First-principles data

| Formula | Case | Functional | Rise of the departing fragment (at 113.37 fs) [Å] | Rise of the departing fragment (at 140.59 fs) [Å] | Rise of the departing fragment (at 169.65 fs) [Å] | Rise of the departing fragment (at 201.2 fs) [Å] |
|---|---|---|---|---|---|---|
| reconstructed bare m-HfO2 (001), with O swapped for 2 F at 2.8 nm⁻² | recoil ejection of HfF2 from the surface, 21.6 eV recoil along the outward surface normal applied to HfF2 as a unit, bridging ligands included, 4 Hf-O and 2 F-Hf surface bonds, Hf 1.21 Å beneath the topmost atom, 1.06 nm² supercell, T = 0 K, single MD trajectory, fragment taken as the kicked atoms with any ligands carried along, less any that detached | r2SCAN molecular dynamics | 3.51 | 4.04 | 4.53 | 5.01 |